DFT results

harmonic transition-state theory on optB88-vdW//rev-vdW-DF2 gives the reaction AlBrI3* → AlBrI2* + I* on Al-terminated Al3Ta(110) (remark: the same calculation in rev-vdW-DF2 missed its lab check on barriers; an earlier saddle may be higher) a log10 of the site-normalized backward rate constant in s⁻¹ at unit coverages, 300 °C of 5.6.
ωB97M-V/SMD//B3LYP-D4 with no outer waters predicts that [Co(C2H8N2)2(H2O)2]²⁺ dissolved in water (octahedral, quartet, ligand bound by 4 amine N; ligand, in any protonation state: ethylenediamine) has a WBI of the Co–N bond to the ligand's amino group of 0.20 and a WBI for the Co–O_water bond of 0.13.
r2SCAN+rVV10 on rescaled rev-vdW-DF2 geometries gives a substitutional ruthenium impurity on a host site 0.7 Å below the stepped (211) face of rhodium (remark: the same calculation in rev-vdW-DF2 missed its lab check on pure metals; the slab may have a lower magnetic state) a substitutional formation energy E_form (Ru supplied by solid ruthenium, Rh removed to solid rhodium) of 0.24 eV and a ΔE_seg (this site minus the equivalent site at 4.5 Å depth) of 0.18 eV.
r2SCAN+rVV10 gives the band of the bend of SiH bonded to Ge and two Si (mixed with the motion of the slab's own bonds; the lower in wavenumber of 2 such; one mode per cell) at the reacting site after the step SiH2* → SiH* + H* (bridging neighbouring atoms of two dimers in one row (Si and Ge)) on otherwise uncovered (001) face of silicon in its 2×1 reconstruction (2.4 nm² supercell) (remark: the product may have lower forms) a vibrational frequency in the harmonic approximation of 469 cm-1.
PBE0-D3(BJ)/SMD//B3LYP-D4 gives cleavage of the Si–C bond in SiF3-CH3, a molecular model of low-k organosilicate glass, by the F⁻ ion in water (no further explicit waters, etchant at 1 mol/L, associative path) (remark: this method missed its lab check; the change with temperature is unreliable; rough, as its top isn't a saddle; B3LYP-D4 and ωB97M-V disagree, so the saddle may be misplaced; with so few waters the separated reactants lie too high, so the etchant seems too reactive) a lg(k/s⁻¹) per bond from Eyring theory at 80 °C and c(etchant) = 1 mol/L of -23.8.
optB88-vdW//r2SCAN+rVV10 gives the reaction Ru(acac)2(CO)2 → Ru(acac)2(CO)* + CO (Ru(acac)2(CO)2 = bis(acetylacetonato)dicarbonylruthenium) on methylated amorphous SiO2 with 2.8 Si-CH3/nm² and 1.4 OH/nm² (model of SiOCH) (1.45 nm² surface unit cell) (remark: r2SCAN+rVV10 missed its lab check on barriers; one patch of a glass that a learned potential made; the slab may have a lower form) an Ea from the adsorbed state of 1.76 eV and a ΔE‡ relative to the separated reactants of 0.40 eV.
r2SCAN gives an O atom (bonded to 1 In, 1 Ga and 2 Zn; 3.17 Å from the defect) at an O vacancy holding one H (charge -1; as H on metal; the missing O was bonded to 1 In, 1 Ga and 1 Zn; nearest metals Ga at 1.4 Å, In at 1.7 Å, Zn at 2.2 Å, Zn at 3.3 Å and In at 3.5 Å) in non-crystalline InGaZnO4 (remark: such values missed their lab check; a learned potential made the glass; metals trap two of the electrons, and in HSE06 such forms are almost never as stable as charge +1) a NQCC C_Q for ¹⁷O of 3.29 MHz and a quadrupolar asymmetry parameter ηQ of 0.56.
ωB97M-V//ωB97X-D3(BJ) gives the gas-phase dissociation MeNHNH2 → N2H3 + CH3 (parent molecule: methylhydrazine) (remark: not checked against measurements) a dissociation energy at 0 K of 2.75 eV.
HSE06 on r2SCAN geometries predicts that a Ga atom (neighbours O at 1.80, 1.83 and 1.90 Å; nearest metal In at 2.95 Å; 2.37 Å from the defect) with the most spin in its sphere at an O vacancy (charge +1; the missing O was bonded to 1 In, 1 Ga and 1 Zn; nearest metals Zn at 2.1 Å, In at 2.4 Å, Ga at 2.4 Å, Ga at 2.6 Å and Zn at 3.2 Å) in amorphous In-Ga-Zn oxide (In:Ga:Zn = 3:2:1) (remark: not checked against measurements; a learned potential made the glass; this method's Ga and In couplings were 30 to 70% too small in two measured radicals; the isotropic part lacks core polarization; this form is never the stable one in HSE06) has a Ga-69 isotropic HFCC of 1227 MHz, a ⁶⁹Ga hyperfine tensor eigenvalue closest to zero of 1162 MHz, an intermediate-magnitude principal component of the gallium-69 hyperfine interaction of 1164 MHz and a principal value of A(⁶⁹Ga) with the largest magnitude of 1354 MHz.
CCSD(T) with measured sublimation enthalpies and rev-vdW-DF2's formation energy of the solid gives the reaction NiCp2(g) + 2 SiH4(g) → NiSi2(s) + 2 CpH(g) + 3 H2(g) a change in enthalpy on reaction, ΔH, at 298 K of -1.75 eV.
r2SCAN + Landauer transport predicts that the hcp-Re(0001)/hcp-Ru(0001) interface (listed bottom to top, strain ≤ 1%, close-packed rows parallel) (remark: this method missed its lab check; an idealized interface; may not be converged) has a Sharvin-corrected specific resistance of 0.445 fΩ m², a 1 − T̄ for electrons incident from the lower Re (T̄ = mean transmission probability) of 40.0 %, a mean electron reflection probability for incidence from the upper Ru of 43.3 % and a Landauer conductance per unit area of 0.9357 ×10¹⁵ S/m².
RPBE//r2SCAN+rVV10 predicts that the etch step HF(g) → F (on 1 Al) + H (on 3 Al) (HF breaking its H-F bond) on bare Al(111) (1.10 nm² cell) (remark: not checked against measurements) has a pre-reaction adsorption energy, negative for a bound state of -0.05 eV and a ΔE from the separated reactants to the product of -0.83 eV.
rev-vdW-DF2 predicts that Ti(NH2)F4 adsorbed on the N/Ti termination of TiN(100) has a net charge of the adsorbed species by Bader analysis of -1.07 e, a work function shift on adsorption at 1 adsorbate per 1.07 nm² of 1.30 eV and a maximum harmonic vibrational wavenumber of the adsorbate of 3450 cm-1.
r2SCAN + Landauer transport gives the fcc Ir(001)/Ir(001) interface with 6.8 × 10¹⁴ N atoms/cm² between the two sides (listed in order from bottom to top, close-packed rows aligned in plane) (remark: this method missed its lab check on sharp joins of pure metals; an idealized interface) a Sharvin-corrected specific resistance of 0.550 fΩ m², a R̄ of 52.6 % and a Landauer conductance per unit area of 0.9563 ×10¹⁵ S/m².
RPBE//rev-vdW-DF2 gives the decomposition of surface-bound AlHCl to surface-bound AlCl and hydrogen adatom on Ru(0001) an energy barrier for the surface reaction from the adsorbed initial state of 0.05 eV.
ωB97X-D3(BJ) gives gaseous Mo(CH2CHCH2)(CH3O)(CO)2 a net dipole moment of 3.18 D.
r2SCAN-D4//PBE0-D3(BJ) predicts that the gas-phase reaction Si(CH3)3(OC(CF3)(CHC(CF3)(O))) → Si(CH3)3(OC(CF3)(CHCO)) + CF3 (remark: not checked against measurements) has a reaction enthalpy at 298 K of 310.5 kJ mol⁻¹.
harmonic transition-state theory on RPBE//rev-vdW-DF2 gives surface decomposition of CH2CCHCCH2* to CH2CCHCCH* + H* on the Al termination of RuAl(100) a log10 of the forward rate coefficient in s⁻¹ at 200 °C of -1.2, a log10 of the forward rate coefficient in s⁻¹ at 300 °C of 1.1, a log10 of the forward rate coefficient in s⁻¹ at 400 °C of 2.8 and a log10 of the site-normalized backward rate constant in s⁻¹ at unit coverages, 300 °C of 5.9.
HSE06 (partly with r2SCAN force constants) + T-matrix and Boltzmann transport predicts that O on As's site in zinc-blende GaAs [F-43m] (charge -1, O relaxed off the site, no free-carrier scattering, 1e20 defects/cm³) (remark: the same calculation in r2SCAN missed its lab check on dopants that give free carriers; the defect's scattering is probably a little low; from a small supercell, whose images affect the defect strongly) has a mean phonon-defect scattering rate τ⁻¹ at 0.5 THz from the force-constant perturbation VK alone of 0.66 ns⁻¹, a mean phonon-defect scattering rate τ⁻¹ at 1 THz from the force-constant perturbation VK alone of 51 ns⁻¹, a mean phonon-defect scattering rate τ⁻¹ at 1.5 THz from the force-constant perturbation VK alone of 59 ns⁻¹, a mean phonon-defect scattering rate τ⁻¹ at 2 THz from the force-constant perturbation VK alone of 63 ns⁻¹, a mean phonon-defect scattering rate τ⁻¹ at 3 THz from the force-constant perturbation VK alone of 100 ns⁻¹ and a mean phonon-defect scattering rate τ⁻¹ at 4 THz from the force-constant perturbation VK alone of 77 ns⁻¹.
HSE06 predicts that Hf on Al's site in α-Al2O3 [R-3c] (charge 0, spin 1/2, about C3 symmetry, nucleus: O with 3 Al at 1.83 to 1.96 Å and 1 Hf at 2.03 Å, 2.03 Å from the atom with the most spin, mean of 3 alike) has an oxygen-17 hyperfine interaction tensor eigenvalue closest to zero of 4.81 MHz, a ¹⁷O HFC principal value Aii (second largest in magnitude) of 4.92 MHz, a largest-magnitude principal value of the ¹⁷O hyperfine tensor of -5.08 MHz and a core-polarization contribution to the ¹⁷O isotropic hyperfine coupling constant of 1.43 MHz.
r2SCAN gives interstitial nitrogen diffusion in copper dialuminide (CuAl2) [I4/mcm] (highest saddle point on the [001] migration path, N adjacent to 5 Al) a shortest N-Al interatomic distance of 1.88 Å, a shortest distance from N to any Al site of the undistorted host lattice of 1.68 Å and a site-to-site distance d for the N jump of 2.40 Å.
r2SCAN gives an O atom (bonded to 2 In and 1 Ga; 2.40 Å from the defect) at interstitial H (charge +1; as a hydroxyl; nearest metals In at 2.6 Å, In at 2.7 Å, In at 2.8 Å, Ga at 3.0 Å and In at 3.2 Å) in amorphous In-Ga-Zn oxide (In:Ga:Zn = 10:1:1) (remark: not checked against measurements; a learned potential made the glass; without the cell's charged background, about 0.2 eV higher per unit of positive charge; with the core hole its sign may differ) an initial-state O 1s core-level shift (CLS) from the mean O binding energy in the defect-free film of 0.42 eV and a defect-induced initial-state shift in the O 1s binding energy of the same atom of 0.25 eV.
rev-vdW-DF2 gives CH2C on the Si-terminated C49-TiSi2(021) surface (a < c < b) (remark: this method missed its lab check) a formation energy relative to CH4(g) and H2(g) of 2.17 eV.
RPBE//rev-vdW-DF2 gives scission of surface-bound Rh(C2H5)Cl2 into surface-bound RhCl2 and C2H5 on the Al/Rh termination of RhAl(110) (remark: this method puts whole depositions too far uphill) a ΔE of reaction with adsorbates at infinite separation of -0.03 eV.
r2SCAN gives a Zn atom (neighbours O at 1.90, 1.91 and 2.02 Å; H at 1.70 Å; nearest metal In at 2.97 Å; 1.7 Å from the defect) at an O vacancy holding one H (charge +1; as H on metal; the missing O was bonded to 3 In and 1 Zn; nearest metals Zn at 1.9 Å, In at 2.2 Å, In at 2.4 Å, In at 2.6 Å and In at 3.5 Å) in amorphous In-Ga-Zn oxide (In:Ga:Zn = 2:1:1) (remark: not checked against measurements; a learned potential made the glass; without the cell's charged background, about 0.2 eV higher per unit of positive charge; with the core hole its sign may differ) an initial-state Zn 1s core-level shift (CLS) from the mean Zn binding energy in the defect-free film of 0.69 eV and a defect-induced initial-state shift in the Zn 1s binding energy of the same atom of 0.47 eV.
detailed balance with unit sticking on r2SCAN+rVV10//rev-vdW-DF2 gives Br atom adsorbed on the Al-terminated Al3Ti(110) surface (remark: the same calculation in rev-vdW-DF2 missed its lab check on binding energies) a base-10 logarithm of the desorption rate constant in s⁻¹ at 200 °C of -20.6, a base-10 logarithm of the desorption rate constant in s⁻¹ at 300 °C of -14.6 and a base-10 logarithm of the desorption rate constant in s⁻¹ at 400 °C of -10.4.
RPBE ΔSCF on r2SCAN+rVV10 geometries predicts that a Br atom (bonded to Hf, and to Mo of the surface) of intact adsorbed HfBr4 on Mo(110), with half a layer of O in threefold hollows (2×1) (coverage 0.89 per nm²) (remark: its lab check passed, but had no case like this; partly dissociated, with a bond stretched by over 18%) has a Br 3d5/2 core-level binding energy relative to EF (calibrated against one experimental peak) of 69.22 eV.
harmonic transition-state theory on RPBE//rev-vdW-DF2 predicts that the decomposition of surface-bound WO(OH)Cl2 to surface-bound WO2Cl2 and hydrogen adatom on W(110) has a log10 of the forward rate coefficient in s⁻¹ at 200 °C of 5.5, a log10 of the forward rate coefficient in s⁻¹ at 300 °C of 6.7 and a log10 of the forward rate coefficient in s⁻¹ at 400 °C of 7.6.
rev-vdW-DF2//r2SCAN+rVV10 predicts that the reaction Y* + F* + C2H6(g) → Y(C2H5)* + HF(g) at a top Y atom (originally bonded to 8 F) on YF3(010) (1.66 nm² cell) (remark: not checked against measurements) has a ligand uptake energy (negative = exothermic) of 2.83 eV.
transition-state theory on r2SCAN+rVV10 (no better than guessing on published processes) gives the initial uptake of tricarbonyl(1,3-cyclohexadiene)ruthenium after the inhibitor (dimethylamino)trimethylsilane (100 Pa; a full layer wherever it stays) on bare Cu(111) versus methylated amorphous SiO2 (a model of SiOCH), with 2.8 Si-CH3 and 1.4 OH per nm² (precursor at 10 Pa) (remark: this method missed its lab check on sticking probabilities; first steps on ideal surfaces, not a film's selectivity; one patch of a glass that a learned potential made; the limits are for a further step that takes 1 s or no time; the slab may have a lower form; this approach missed its lab check on selectivity; uptake on SiOCH may be too low) a lower limit of log10 of the uptake-rate ratio Cu(111)/SiOCH at 150 °C of 19.0, a lower limit of log10 of the uptake-rate ratio Cu(111)/SiOCH at 250 °C of 16.2, a lower limit of log10 of the uptake-rate ratio Cu(111)/SiOCH at 350 °C of 12.1, an upper bound for the uptake rate on Cu(111) relative to that on SiOCH, as log10, at 150 °C of 47.5, an upper bound for the uptake rate on Cu(111) relative to that on SiOCH, as log10, at 250 °C of 39.5 and an upper bound for the uptake rate on Cu(111) relative to that on SiOCH, as log10, at 350 °C of 34.4.
ωB97M-V without VV10//ωB97X-D3(BJ) predicts that gaseous YCl2(NCO) (name: dichloro(isocyanato)yttrium) has a net dipole moment of 0.72 D.
B2GP-PLYP-D3(BJ)//ωB97X-D3(BJ) gives the electron-attachment-induced fragmentation of vapor-phase GeFCl3 into GeCl3⁻ and neutral F (remark: not checked against measurements) a 0 K thermochemical limit for the reaction of 1.27 eV.